an O vacancy holding two H in amorphous In-Ga-Zn oxide (In:Ga:Zn = 2:3:1) by r²SCAN (remark: a learned potential made the glass; not checked against measurements; in r2SCAN it would probably ionise first at some sites) -> standard deviation over sites of the lowest single-hop barrier (charge 0, H moves among the metals) 0.46 eV
oxygen vacancy in amorphous mixed In–Zn oxide, metal ratio In:Zn = 1:5 by r²SCAN (remark: a learned potential made the glass; not checked against measurements) -> standard deviation over sites of the lowest single-hop barrier (charge +2, the vacancy moves) 0.34 eV
an O vacancy holding one H in amorphous InGaZnO4 of low density (4.75 g/cm³) by r²SCAN (remark: a learned potential made the glass; not checked against measurements) -> standard deviation over sites of the lowest single-hop barrier (charge +1, from H on metal to a hydroxyl) 0.39 eV, standard deviation over sites of the lowest single-hop barrier (charge +1, H moves among the metals) 0.59 eV
H_i in a-In-Ga-Zn-O (In:Ga:Zn = 1:2:1) by HSE06 (remark: a learned potential made the glass; not checked against measurements) -> standard deviation over sites of the lowest single-hop barrier (charge +1, the proton moves to another O) 0.30 eV
H_i in a-In-Ga-Zn-O (In:Ga:Zn = 1:3:2) by HSE06 (relaxed in HSE06) (remark: a learned potential made the glass; not checked against measurements; in r2SCAN it would probably ionise first at some sites) -> standard deviation over sites of the lowest single-hop barrier (charge -1, H moves among the metals) 0.34 eV
an O vacancy holding two H in amorphous In-Ga oxide (In:Ga = 3:1) by HSE06 (remark: a learned potential made the glass; not checked against measurements; in r2SCAN it would probably ionise first at some sites; a larger cell would probably lower r2SCAN's barrier at most sites) -> standard deviation over sites of the lowest single-hop barrier (charge 0, from two H on metals to one H on metal and a hydroxyl) 0.28 eV
H_i defect in amorphous In-Ga oxide, cation ratio In:Ga = 1:5 by HISS (remark: a learned potential made the glass; not checked against measurements; a larger cell would probably lower r2SCAN's barrier at some sites) -> standard deviation over sites of the lowest single-hop barrier (charge -1, from H on metal to a hydroxyl) 0.33 eV
O vacancy holding two H in amorphous In-Ga oxide (In:Ga = 2:1) by HSE06 (relaxed in HSE06) (remark: a learned potential made the glass; not checked against measurements; in r2SCAN it would probably ionise first at most sites) -> standard deviation over sites of the lowest single-hop barrier (charge 0, H moves among the metals) 0.50 eV
O vacancy holding two H in amorphous Ga-Zn oxide (Ga:Zn = 2:1) by DD-PBE0 (remark: a learned potential made the glass; not checked against measurements) -> standard deviation over sites of the lowest single-hop barrier (charge 0, H moves among the metals) 0.33 eV, standard deviation over sites of the lowest single-hop barrier (charge 0, from two H on metals to H2) 0.30 eV, standard deviation over sites of the lowest single-hop barrier (charge 0, from two H on metals to one H on metal and a hydroxyl) 0.41 eV
V_O filled by one H in amorphous Ga-Zn-O, Ga:Zn = 1:2 by r²SCAN (remark: a learned potential made the glass; not checked against measurements) -> standard deviation over sites of the lowest single-hop barrier (charge +1, from H on metal to a hydroxyl) 0.21 eV, standard deviation over sites of the lowest single-hop barrier (charge +1, H moves among the metals) 0.70 eV